At the PBEsol on HSE06 geometries level, Mn on Ga's site next to interstitial Li in wurtzite GaN (P63mc) (charge 0, spin 5/2, about Cs symmetry, nucleus: Ga with 4 N at 1.93 to 1.96 Å, 3.14 Å from the atom with the most spin, mean of 2 alike) (remark: the isotropic part lacks core polarization) shows an isotropic ⁶⁹Ga hyperfine coupling a of 8.57 MHz and an axial ⁶⁹Ga hyperfine coupling b (A∥ = a + 2b) of 0.61 MHz.
According to HSE06, the Mg–Zn complex (MgGa–ZnGa) in β-gallium oxide (charge -1, spin 1/2, on the Ga site with 4 O at a mean 1.84 Å and the Ga site with 6 O at a mean 2.00 Å, about C1 symmetry, nucleus: Ga with 4 O at 1.81 to 1.88 Å, 1.88 Å from the atom with the most spin) (remark: the isotropic part lacks core polarization) has an isotropic ⁶⁹Ga hyperfine coupling a of -78.0 MHz and an axial ⁶⁹Ga hyperfine coupling b (A∥ = a + 2b) of -1.33 MHz.